Simulation summary

At the DFT (r2SCAN) level, the (151) surface of FeSiB (Cmcm) (slab: large) shows an adsorption energy of H by r2SCAN of -0.26 eV, an adsorption energy of N by r2SCAN of -0.72 eV and an adsorption energy of H less that of N by r2SCAN of 0.46 eV. At the DFT (r2SCAN) level, the (010) facet of Hf2B3 (hafnium boride) (No. 63) shows an adsorption energy of H by r2SCAN of -1.08 eV, an adsorption energy of Cl by r2SCAN of -3.03 eV and an adsorption energy of H less that of Cl by r2SCAN of 1.95 eV. According to DFT (r2SCAN), intermetallic Ba3Ag4Sn4 (No. 71) (slab: large) has an adsorption energy of H by r2SCAN of -0.28 eV. At the DFT (r2SCAN) level, the intermetallic Rh7In(111) surface (No. 225) shows an adsorption energy of H by r2SCAN of -0.74 eV, an adsorption energy of O by r2SCAN of 0.01 eV and an adsorption energy of H less that of O by r2SCAN of -0.76 eV. At the DFT (r2SCAN) level, Ti4GaC2 (titanium gallium carbide) (No. 63) (remark: −1.43 eV on another face) shows an adsorption energy of H by r2SCAN of -1.16 eV. At the DFT (r2SCAN) level, the intermetallic Hf2VFeAl2(001) surface (No. 63) (slab: large) shows an adsorption energy of H by r2SCAN of -1.11 eV, an adsorption energy of S by r2SCAN of -3.77 eV and an adsorption energy of H less that of S by r2SCAN of 2.67 eV. According to DFT (r2SCAN), the (11-20) facet of Hf3Se4 (hafnium selenide) (No. 176) (slab: large) has an adsorption energy of H by r2SCAN of -1.23 eV. According to DFT (r2SCAN), ZrNb5C6 (zirconium niobium carbide) (No. 12) has an adsorption energy of H by r2SCAN of 0.17 eV, an adsorption energy of Cl by r2SCAN of -1.59 eV and an adsorption energy of H less that of Cl by r2SCAN of 1.76 eV. At the DFT (r2SCAN) level, BaPd3Au2 (P6/mmm) (remark: −0.77 eV and −0.47 eV on other faces) shows an adsorption energy of H by r2SCAN of -0.75 eV. According to DFT (r2SCAN), the (100) surface of V6MnGa (Pm-3) has an adsorption energy of H by r2SCAN of -0.99 eV, an adsorption energy of S by r2SCAN of -3.45 eV and an adsorption energy of H less that of S by r2SCAN of 2.46 eV. At the DFT (r2SCAN) level, the delta-hafnium nitride(100) surface shows an adsorption energy of H by r2SCAN of -0.70 eV, an adsorption energy of Cl by r2SCAN of -2.83 eV and an adsorption energy of H less that of Cl by r2SCAN of 2.13 eV. According to DFT (r2SCAN), the (112) facet of Ta4GaSi (tantalum gallium silicide) (No. 124) has an adsorption energy of H by r2SCAN of -1.16 eV, an adsorption energy of N by r2SCAN of -2.01 eV and an adsorption energy of H less that of N by r2SCAN of 0.84 eV. At the DFT (r2SCAN) level, MgTi3N4 (magnesium titanium nitride) (No. 65) shows an adsorption energy of H by r2SCAN of 0.24 eV. At the DFT (r2SCAN) level, the distrontium iridium tetroxide(001) surface (No. 139) shows an adsorption energy of H by r2SCAN of -0.31 eV, an adsorption energy of CH3 by r2SCAN of 1.03 eV and an adsorption energy of H less that of CH3 by r2SCAN of -1.34 eV. According to DFT (r2SCAN), the (20-1) facet of La2IrGe2 (lanthanum iridium germanide) (No. 12) has an adsorption energy of H by r2SCAN of -0.487 eV, an adsorption energy of CO by r2SCAN of -1.75 eV and an adsorption energy of H less that of CO by r2SCAN of 1.26 eV. At the DFT (r2SCAN) level, the intermetallic LaMgTl(11-21) surface (No. 189) shows an adsorption energy of H by r2SCAN of -0.91 eV, an adsorption energy of S by r2SCAN of -3.27 eV and an adsorption energy of H less that of S by r2SCAN of 2.36 eV. According to DFT (r2SCAN), the (112) surface of α-ThSi2-type LaSi2 (I41/amd) (slab: large) has an adsorption energy of H by r2SCAN of -0.026 eV, an adsorption energy of CO by r2SCAN of -0.61 eV and an adsorption energy of H less that of CO by r2SCAN of 0.58 eV. At the DFT (r2SCAN) level, the (101) facet of Hf4Se (hafnium selenide) (No. 122) shows an adsorption energy of H by r2SCAN of -1.27 eV. According to DFT (r2SCAN), the intermetallic DyPtAl(101) surface (No. 62) (slab: large) has an adsorption energy of H by r2SCAN of -0.692 eV, an adsorption energy of CO by r2SCAN of -1.58 eV and an adsorption energy of H less that of CO by r2SCAN of 0.89 eV. According to DFT (r2SCAN), the Mg2Rh5GeB2(110) surface (No. 127) has an adsorption energy of H by r2SCAN of -0.63 eV, an adsorption energy of S by r2SCAN of -1.604 eV and an adsorption energy of H less that of S by r2SCAN of 0.97 eV. At the DFT (r2SCAN) level, intermetallic Ta6NbW3 (No. 123) (slab: large) shows an adsorption energy of H by r2SCAN of -0.96 eV. According to DFT (r2SCAN), Pd6S (palladium sulfide) (No. 163) has an adsorption energy of H by r2SCAN of -0.78 eV and an adsorption energy of H less that of CO by r2SCAN of 1.47 eV. At the DFT (r2SCAN) level, the intermetallic Nb2Au3(001) surface (No. 139) shows an adsorption energy of H by r2SCAN of 0.03 eV, an adsorption energy of Cl by r2SCAN of -1.03 eV and an adsorption energy of H less that of Cl by r2SCAN of 1.07 eV. At the DFT (r2SCAN) level, the (011) surface of Co4Ir5 (Immm) shows an adsorption energy of H by r2SCAN of -0.607 eV. According to DFT (r2SCAN), the (110) surface of Heusler Co2FeSn (Fm-3m) (slab: large) has an adsorption energy of H by r2SCAN of -0.73 eV, an adsorption energy of S by r2SCAN of -2.235 eV and an adsorption energy of H less that of S by r2SCAN of 1.50 eV. According to DFT (r2SCAN), Ti6N5 (C2/m) has an adsorption energy of H by r2SCAN of -0.67 eV. According to DFT (r2SCAN), the MoSi2-type Ti2Zn(001) surface has an adsorption energy of H by r2SCAN of -0.98 eV, an adsorption energy of S by r2SCAN of -4.42 eV and an adsorption energy of H less that of S by r2SCAN of 3.45 eV. According to DFT (r2SCAN), the antiperovskite Ni3InN(100) surface has an adsorption energy of H by r2SCAN of -0.21 eV. According to DFT (r2SCAN), Sc6Se5S (No. 12) has an adsorption energy of H by r2SCAN of -0.06 eV. At the DFT (r2SCAN) level, the (10-11) surface of YSi2 (P6/mmm) shows an adsorption energy of H by r2SCAN of -0.01 eV. At the DFT (r2SCAN) level, the (001) surface of NdCo2Ge2 (I4/mmm) shows an adsorption energy of H by r2SCAN of -0.278 eV, an adsorption energy of CO by r2SCAN of -1.47 eV and an adsorption energy of H less that of CO by r2SCAN of 1.19 eV. At the DFT (r2SCAN) level, the intermetallic Fe5Al4(110) surface (No. 139) shows an adsorption energy of H by r2SCAN of -0.14 eV, an adsorption energy of CH3 by r2SCAN of 0.54 eV and an adsorption energy of H less that of CH3 by r2SCAN of -0.69 eV.